glassy GeS₂, one Cl2 molecule, single-cell bottleneck, center-to-nearest-atom distance 1.91 Å in the pristine glass, closest approach 3.06 Å between Cl and S by r2SCAN on r2SCAN+rVV10 geometries (remark: not checked against measurements; a learned potential made the glass; for the intact gas, which may also react with the glass) → barrier to permeation (highest point of the easiest path through the glass, relative to the free gas) 1.22 eV, barrier to diffusion (highest point of the easiest path through the glass, relative to the lowest site) 1.29 eV
B-doped silica glass with B/Si = 4/15 (simulated as Si₃₀B₈O₇₂), one He atom, at one cell's bottleneck, in a ring of 8 Si, 3 B and 11 O atoms, centred 1.99 Å from the nearest atom of the undisturbed glass, closest contact He to O 2.34 Å by PBE0-D3(BJ) on r2SCAN+rVV10 geometries (remark: not checked against measurements; the glass is a bond-switching model) → barrier to permeation (highest point of the easiest path through the glass, relative to the free gas) 0.20 eV, barrier to diffusion (highest point of the easiest path through the glass, relative to the lowest site) 0.26 eV
glassy Nb₂O₅, one N2 molecule, at one cell's bottleneck, in a ring of 6 Nb and 6 O atoms, centred 2.14 Å from the nearest atom of the undisturbed glass, closest contact N to O 2.55 Å by rev-vdW-DF2 on r2SCAN+rVV10 geometries (remark: not checked against measurements; a learned potential made the glass; bonds of the glass change) → barrier to permeation (highest point of the easiest path through the glass, relative to the free gas) 0.89 eV, barrier to diffusion (highest point of the easiest path through the glass, relative to the lowest site) 1.21 eV
glassy TiO₂, one triplet O2 molecule, at one supercell's bottleneck, with a closest O–O contact of 2.00 Å and its centre 1.75 Å from the nearest atom of the empty host by rev-vdW-DF2 on r2SCAN+rVV10 geometries (remark: not checked against measurements; a learned potential made the glass; bonds of the glass change; the search can miss sites where the gas takes an electron or reacts; what the saddle joins is unconfirmed; the gas is partly an ion, which semilocal DFT favours; some of the gas's spin passes to the glass; a lower path may be missing; the top is approximate, as no saddle converged) → barrier to permeation (highest point of the easiest path through the glass, relative to the free gas) 3.48 eV, barrier to diffusion (highest point of the easiest path through the glass, relative to the lowest site) 2.50 eV
glassy ZrSiO₄, one H2O molecule, at one cell's bottleneck, in a ring of 2 Zr, 4 Si and 6 O atoms, centred 2.05 Å from the nearest atom of the undisturbed glass, closest contact H to O 1.90 Å by r2SCAN on r2SCAN+rVV10 geometries (remark: not checked against measurements; a learned potential made the glass; bonds of the glass change; for the intact gas, which may also react with the glass; one of the path's saddles is unconfirmed, so the barrier may be too low; a lower path may be missing) → barrier to permeation (highest point of the easiest path through the glass, relative to the free gas) 0.54 eV, barrier to diffusion (highest point of the easiest path through the glass, relative to the lowest site) 1.45 eV
amorphous GeSe2, one triplet O2 molecule, at one cell's bottleneck, centred 2.46 Å from the nearest atom of the undisturbed glass, closest contact O to Se 2.88 Å by PBE0-D3(BJ) on r2SCAN+rVV10 geometries (remark: not checked against measurements; a learned potential made the glass; the search can miss sites where the gas takes an electron or reacts; the top is approximate, as no saddle converged) → barrier to permeation (highest point of the easiest path through the glass, relative to the free gas) 0.44 eV, barrier to diffusion (highest point of the easiest path through the glass, relative to the lowest site) 0.63 eV
glassy TiSi₂O₆, one Ne atom, at one cell's bottleneck, in a ring of 3 Ti, 3 Si and 6 O atoms, centred 2.17 Å from the nearest atom of the undisturbed glass, closest contact Ne to O 2.45 Å by r2SCAN+rVV10 (remark: not checked against measurements; a learned potential made the glass) → barrier to permeation (highest point of the easiest path through the glass, relative to the free gas) 0.43 eV, barrier to diffusion (highest point of the easiest path through the glass, relative to the lowest site) 0.58 eV, zero-point correction to the barrier to permeation 0.03 eV
glassy MgAl₂O₄, one Kr atom, single-cell bottleneck, center-to-nearest-atom distance 0.8 Å in the pristine glass, closest approach 2.43 Å between Kr and Al by PBE0-D3(BJ) on r2SCAN+rVV10 geometries (remark: not checked against measurements; a learned potential made the glass; bonds of the glass change; a lower path may be missing) → barrier to permeation (highest point of the easiest path through the glass, relative to the free gas) 5.61 eV, barrier to diffusion (highest point of the easiest path through the glass, relative to the lowest site) 3.01 eV
glassy Y₂Si₂O₇, one H2O molecule, at one cell's bottleneck, in a ring of 3 Y, 3 Si and 6 O atoms, centred 1.67 Å from the nearest atom of the undisturbed glass, closest contact H to O 1.72 Å by r2SCAN+rVV10 (remark: not checked against measurements; a learned potential made the glass; for the intact gas, which may also react with the glass; a lower path may be missing) → barrier to permeation (highest point of the easiest path through the glass, relative to the free gas) 1.22 eV, barrier to diffusion (highest point of the easiest path through the glass, relative to the lowest site) 2.96 eV, zero-point correction to the barrier to permeation 0.13 eV
amorphous WO3, one He atom by r2SCAN+rVV10 (remark: not checked against measurements; a learned potential made the glass; its cells are open ones, with large voids; in some cells the top is approximate, as no saddle converged, or the barrier is only a lower bound for its path, or a lower path may be missing) → barrier to permeation (highest point of the easiest path through the glass, relative to the free gas, median over 3 cells) -0.01 eV, barrier to permeation with zero-point energy (highest point of the easiest path through the glass, relative to the free gas, median over 3 cells) -0.01 eV
amorphous Sc2O3, one Kr atom, at one cell's bottleneck, in a ring of 5 Sc and 5 O atoms, centred 1.99 Å from the nearest atom of the undisturbed glass, closest contact Kr to O 2.43 Å by rev-vdW-DF2 on r2SCAN+rVV10 geometries (remark: not checked against measurements; a learned potential made the glass; bonds of the glass change; a lower path may be missing) → barrier to permeation (highest point of the easiest path through the glass, relative to the free gas) 5.63 eV, barrier to diffusion (highest point of the easiest path through the glass, relative to the lowest site) 2.89 eV
amorphous SiO₂ containing one OH for every six silicon atoms (simulated as Si₃₆O₇₅H₆), one NO molecule, single-cell bottleneck, center-to-nearest-atom distance 2.35 Å in the pristine glass, closest approach 2.58 Å between N and O by PBE0-D3(BJ) on r2SCAN+rVV10 geometries (remark: not checked against measurements; the glass is a bond-switching model; the search can miss sites where the gas takes an electron or reacts) → barrier to permeation (highest point of the easiest path through the glass, relative to the free gas) 0.21 eV, barrier to diffusion (highest point of the easiest path through the glass, relative to the lowest site) 0.53 eV
amorphous Ga2O3, one Ne atom, at one cell's bottleneck, in a ring of 4 Ga and 4 O atoms, centred 1.59 Å from the nearest atom of the undisturbed glass, closest contact Ne to O 2.20 Å by r2SCAN+rVV10 (remark: not checked against measurements; a learned potential made the glass) → barrier to permeation (highest point of the easiest path through the glass, relative to the free gas) 2.34 eV, barrier to diffusion (highest point of the easiest path through the glass, relative to the lowest site) 2.29 eV, zero-point correction to the barrier to permeation 0.05 eV
glassy GeSe, one He atom, single-cell bottleneck, center-to-nearest-atom distance 2.5 Å in the pristine glass, closest approach 2.78 Å between He and Se by r2SCAN+rVV10 (remark: not checked against measurements; a learned potential made the glass) → barrier to permeation (highest point of the easiest path through the glass, relative to the free gas) 0.30 eV, barrier to diffusion (highest point of the easiest path through the glass, relative to the lowest site) 0.32 eV, zero-point correction to the barrier to permeation 0.04 eV
amorphous Na2Si2O5, one He atom by r2SCAN+rVV10 (remark: not checked against measurements; a learned potential made the glass; in some cells the top is approximate, as no saddle converged) → barrier to permeation (highest point of the easiest path through the glass, relative to the free gas, median over 5 cells) 0.58 eV, barrier to permeation with zero-point energy (highest point of the easiest path through the glass, relative to the free gas, median over 5 cells) 0.63 eV, barrier to diffusion (highest point of the easiest path through the glass, relative to the lowest site, median over 5 cells) 0.61 eV, barrier to diffusion with zero-point energy (highest point of the easiest path through the glass, relative to the lowest site, median over 5 cells) 0.64 eV
hydrogenated amorphous silicon carbide (SiC:H) with 42% H (modelled as Si40C44H60), one CH4 molecule, at one cell's bottleneck, in a ring of 9 Si and 9 C atoms, centred 1.29 Å from the nearest atom of the undisturbed glass, closest contact H to H 1.69 Å by r2SCAN+rVV10 (remark: not checked against measurements; the glass is a bond-switching model) → barrier to permeation (highest point of the easiest path through the glass, relative to the free gas) 2.67 eV, barrier to diffusion (highest point of the easiest path through the glass, relative to the lowest site) 2.55 eV, zero-point correction to the barrier to permeation 0.16 eV